magnesium indium selenide (MgIn2Se4) (I-4, No. 82) by PET-OMat-S+D3(BJ) (machine-learned potential) → elastic constant C44 23.23 GPa, Poisson's ratio (Hill average) 0.288, longitudinal speed of sound in a polycrystal 3.242 km/s, transverse speed of sound in a polycrystal 1.769 km/s, elastic Debye temperature 193.8 K